DFT results

When O vacancy near the amorphous HfO<sub>2</sub>/amorphous Al<sub>2</sub>O<sub>3</sub> interface (1.0 Å into the amorphous Al2O3 from interface 2, at a site bonded to 2 Al + 1 Hf) is calculated with hybrid DFT (HSE06) (remark: one site in one model; a metastable level; not converged with the cell's size; a lower structure may be missing; this method missed its lab check; includes rebonding), the vertical level above valence band of amorphous HfO2 (charge +1 to +2) is 1.94 eV, the relaxation energy after the vertical transition (charge +1 to +2) is 2.24 eV and the mass-weighted displacement ΔQ between the charge states (+2/+1) is 22.0 amu^½ Å.